Relaxed structures from a DFT study of anatase TiO2 with 1 In for Ti and 1 Cl for O in 16 formula units; lowest arrangement found, stress-free

They can include metastable forms, forms that only their symmetry keeps from distorting, and reference structures, such as a clean host or a free molecule. Many lattices were held, and may come from another functional. Learned potentials proposed many of the starting structures, and made any amorphous part.

A crystal, started in the anatase structure (InTi15O31Cl), loosely relaxed in PBEsol with the lattice free:
{"group": "Pm", "cell": {"a": 7.56, "b": 7.663, "c": 9.708, "beta": 90.45}, "sites": [["Cl", "1b", 0.1382, 0.5, 0.7448], ["In", "1a", 0.2557, 0, 0.4948], ["O", "1a", 0.2537, 0, 0.2721], ["O", "1a", 0.2674, 0, 0.7169], ["O", "1a", 0.5088, 0, 0.0376], ["O", "1a", 0.5171, 0, 0.4422], ["O", "1a", 0.7222, 0, 0.7016], ["O", "1a", 0.7526, 0, 0.2832], ["O", "1a", 0.9916, 0, 0.4471], ["O", "1a", 0.9916, 0, 0.0429], ["O", "1b", 0.0016, 0.5, 0.4492], ["O", "1b", 0.0049, 0.5, 0.04], ["O", "1b", 0.2536, 0.5, 0.2931], ["O", "1b", 0.4951, 0.5, 0.044], ["O", "1b", 0.5095, 0.5, 0.4524], ["O", "1b", 0.7537, 0.5, 0.2891], ["O", "1b", 0.761, 0.5, 0.7067], ["O", "2c", 0.2514, 0.2433, 0.9616], ["O", "2c", 0.2661, 0.2729, 0.5622], ["O", "2c", 0.5011, 0.2642, 0.7964], ["O", "2c", 0.5062, 0.2522, 0.2042], ["O", "2c", 0.7497, 0.2602, 0.9583], ["O", "2c", 0.7597, 0.2512, 0.5457], ["O", "2c", 0.9914, 0.2057, 0.799], ["O", "2c", 0.9998, 0.2518, 0.2035], ["Ti", "1a", 0.4999, 0, 0.2399], ["Ti", "1a", 0.7522, 0, 0.4987], ["Ti", "1a", 0.9941, 0, 0.2438], ["Ti", "1b", 0.2527, 0.5, 0.4895], ["Ti", "1b", 0.5083, 0.5, 0.249], ["Ti", "1b", 0.7559, 0.5, 0.503], ["Ti", "1b", 0.9992, 0.5, 0.244], ["Ti", "2c", 0.2644, 0.2284, 0.7641], ["Ti", "2c", 0.5055, 0.2532, 0.0056], ["Ti", "2c", 0.7575, 0.2454, 0.7474], ["Ti", "2c", 0.9959, 0.2475, 0.0028]]}

A crystal, started in the anatase structure (1 Cl, 1 In, 31 O and 15 Ti atoms), loosely relaxed in PBEsol with the lattice free:
48
Lattice="7.558 0.0134 -0.0264 0.0135 7.6674 0.0229 -0.0328 0.0283 9.6958" pbc="T T T"
Ti 3.706 0.019 0.03
Ti 3.723 3.822 0.043
Ti 7.526 3.81 -0.003
Ti 7.546 0.015 0.052
O 3.746 1.945 0.432
O 7.503 1.931 0.42
O 3.751 5.776 0.397
O 7.515 5.773 0.385
O 3.81 0.036 1.969
O 7.478 0.025 2.025
O 0.021 3.812 1.954
O 3.712 3.835 2.016
Ti 7.558 5.735 2.326
Ti 3.729 5.776 2.332
Ti 3.739 1.924 2.405
Ti -0.004 1.951 2.44
O 5.642 5.649 2.721
O 1.876 5.808 2.679
O 1.866 1.881 2.878
O 5.634 2.009 2.851
O 7.472 5.356 4.254
O 3.874 5.988 4.31
O 3.767 1.835 4.426
O -0.008 2.277 4.41
Ti 5.632 5.547 4.656
Ti 5.55 2.14 4.813
Ti 1.807 2.012 4.918
In 1.869 5.809 4.879
Cl 6.441 7.661 5.06
O 1.757 0.166 5.393
O 2.107 3.784 5.424
O 5.4 3.868 5.357
O 5.551 1.871 6.781
O 5.559 5.817 6.845
O 1.755 1.974 6.972
O 1.787 5.796 7.052
Ti 1.786 0.156 7.329
Ti 1.822 3.97 7.342
Ti 5.579 0.091 7.42
Ti 5.576 4.024 7.362
O 3.693 0.051 7.731
O 7.452 3.857 7.692
O 7.481 0.055 7.786
O 3.716 3.846 7.777
O 5.587 0.085 9.302
O 1.813 3.876 9.337
O 5.596 3.916 9.309
O 1.818 0.087 9.377

A crystal, started in the anatase structure (InTi15O31Cl), relaxed in PBEsol with the lattice free:
{"group": "Pm", "cell": {"a": 7.538, "b": 7.714, "c": 9.661, "beta": 90.19}, "sites": [["Cl", "1a", 0.3503, 0, 0.5075], ["In", "1a", 0.2469, 0, 0.7572], ["O", "1a", 0.0026, 0, 0.2103], ["O", "1a", 0.2484, 0, 0.9786], ["O", "1a", 0.4986, 0, 0.216], ["O", "1a", 0.5125, 0, 0.8095], ["O", "1a", 0.7357, 0, 0.5438], ["O", "1a", 0.7476, 0, 0.9739], ["O", "1a", 0.9813, 0, 0.8036], ["O", "1b", 0.2212, 0.5, 0.5346], ["O", "1b", 0.2486, 0.5, 0.9563], ["O", "1b", 0.4994, 0.5, 0.7934], ["O", "1b", 0.5072, 0.5, 0.2042], ["O", "1b", 0.7486, 0.5, 0.9577], ["O", "1b", 0.7767, 0.5, 0.5452], ["O", "1b", 0.9949, 0.5, 0.2087], ["O", "1b", 0.9962, 0.5, 0.798], ["O", "2c", 0.0003, 0.2336, 0.4557], ["O", "2c", 0.2452, 0.2642, 0.692], ["O", "2c", 0.2499, 0.2599, 0.288], ["O", "2c", 0.5008, 0.2526, 0.0466], ["O", "2c", 0.507, 0.2928, 0.4522], ["O", "2c", 0.7433, 0.2518, 0.7043], ["O", "2c", 0.7521, 0.2457, 0.2919], ["O", "2c", 0.9964, 0.2522, 0.0452], ["Ti", "1a", 0.4942, 0, 0.0136], ["Ti", "1a", 0.7435, 0, 0.7472], ["Ti", "1a", 0.9873, 0, 0.0072], ["Ti", "1b", 0.2473, 0.5, 0.7546], ["Ti", "1b", 0.5013, 0.5, 0.0019], ["Ti", "1b", 0.75, 0.5, 0.7477], ["Ti", "1b", 0.9955, 0.5, 0.0044], ["Ti", "2c", 0.2372, 0.2775, 0.488], ["Ti", "2c", 0.5059, 0.2544, 0.2469], ["Ti", "2c", 0.7436, 0.2539, 0.5029], ["Ti", "2c", 0.998, 0.2485, 0.2438]]}

A crystal, started in the anatase structure (InTi15O31Cl), relaxed in r2SCAN+rVV10 with the lattice free:
{"group": "Pm", "cell": {"a": 7.533, "b": 7.726, "c": 9.639, "beta": 90.14}, "sites": [["Cl", "1a", 0.3463, 0, 0.5043], ["In", "1a", 0.2479, 0, 0.7559], ["O", "1a", 0.0043, 0, 0.2104], ["O", "1a", 0.2486, 0, 0.9778], ["O", "1a", 0.4974, 0, 0.2156], ["O", "1a", 0.5124, 0, 0.8083], ["O", "1a", 0.7334, 0, 0.5435], ["O", "1a", 0.7487, 0, 0.9733], ["O", "1a", 0.9828, 0, 0.8019], ["O", "1b", 0.2047, 0.5, 0.5358], ["O", "1b", 0.2487, 0.5, 0.9575], ["O", "1b", 0.5001, 0.5, 0.7928], ["O", "1b", 0.5097, 0.5, 0.2038], ["O", "1b", 0.749, 0.5, 0.9581], ["O", "1b", 0.7791, 0.5, 0.5445], ["O", "1b", 0.9917, 0.5, 0.2098], ["O", "1b", 0.9966, 0.5, 0.7982], ["O", "2c", 0.0008, 0.2298, 0.456], ["O", "2c", 0.2492, 0.2646, 0.6927], ["O", "2c", 0.2497, 0.2639, 0.2875], ["O", "2c", 0.5009, 0.2523, 0.046], ["O", "2c", 0.5055, 0.2964, 0.4533], ["O", "2c", 0.7441, 0.2519, 0.7046], ["O", "2c", 0.7511, 0.2441, 0.2922], ["O", "2c", 0.9967, 0.252, 0.0453], ["Ti", "1a", 0.4972, 0, 0.0126], ["Ti", "1a", 0.7441, 0, 0.7476], ["Ti", "1a", 0.9913, 0, 0.0067], ["Ti", "1b", 0.2468, 0.5, 0.7555], ["Ti", "1b", 0.502, 0.5, 0.0015], ["Ti", "1b", 0.7508, 0.5, 0.7475], ["Ti", "1b", 0.9955, 0.5, 0.0058], ["Ti", "2c", 0.2386, 0.2798, 0.4889], ["Ti", "2c", 0.5047, 0.2548, 0.2466], ["Ti", "2c", 0.7444, 0.2538, 0.503], ["Ti", "2c", 0.9972, 0.2479, 0.2448]]}

A crystal, started in the anatase structure (InTi15O31Cl), relaxed in LDA with the lattice free:
{"group": "Pm", "cell": {"a": 7.469, "b": 7.642, "c": 9.581, "beta": 90.17}, "sites": [["Cl", "1a", 0.35, 0, 0.5052], ["In", "1a", 0.2478, 0, 0.7555], ["O", "1a", 0.003, 0, 0.2107], ["O", "1a", 0.2484, 0, 0.9782], ["O", "1a", 0.498, 0, 0.2162], ["O", "1a", 0.5119, 0, 0.8091], ["O", "1a", 0.733, 0, 0.543], ["O", "1a", 0.749, 0, 0.9712], ["O", "1a", 0.9831, 0, 0.8028], ["O", "1b", 0.2028, 0.5, 0.5376], ["O", "1b", 0.2485, 0.5, 0.9573], ["O", "1b", 0.4997, 0.5, 0.7931], ["O", "1b", 0.5078, 0.5, 0.2039], ["O", "1b", 0.7488, 0.5, 0.9576], ["O", "1b", 0.7786, 0.5, 0.5446], ["O", "1b", 0.9925, 0.5, 0.2102], ["O", "1b", 0.9965, 0.5, 0.7985], ["O", "2c", 0.0002, 0.2299, 0.4554], ["O", "2c", 0.2493, 0.2643, 0.6918], ["O", "2c", 0.2494, 0.2618, 0.2873], ["O", "2c", 0.5013, 0.2522, 0.046], ["O", "2c", 0.5046, 0.2969, 0.4528], ["O", "2c", 0.7439, 0.2515, 0.7046], ["O", "2c", 0.7505, 0.2448, 0.2928], ["O", "2c", 0.9963, 0.2522, 0.0455], ["Ti", "1a", 0.5005, 0, 0.0125], ["Ti", "1a", 0.7445, 0, 0.7484], ["Ti", "1a", 0.9948, 0, 0.0078], ["Ti", "1b", 0.2463, 0.5, 0.7548], ["Ti", "1b", 0.5016, 0.5, 0.0014], ["Ti", "1b", 0.7499, 0.5, 0.7478], ["Ti", "1b", 0.996, 0.5, 0.0052], ["Ti", "2c", 0.24, 0.2795, 0.4879], ["Ti", "2c", 0.5038, 0.2544, 0.2466], ["Ti", "2c", 0.7452, 0.2534, 0.5028], ["Ti", "2c", 0.9963, 0.2486, 0.2452]]}
